CaCu5-type lanthanum pentanickel, at 4 GPa by DFT-r2SCAN => density of states within about 0.2 eV of the Fermi level 0.670 states/eV per atom, spin polarisation near the Fermi level -54.78 %, largest spin moment on one atom 0.414 μB